Calculated properties

Task: estimate the DFT (PBEsol) result for triclinic In2GaAl2BAs6 (#1) (ordered, space group Cm, 50% unlike pairs).
Answer: relative energy vs. the Cm ordering with 30% heteroatomic pairs -1.048 meV/atom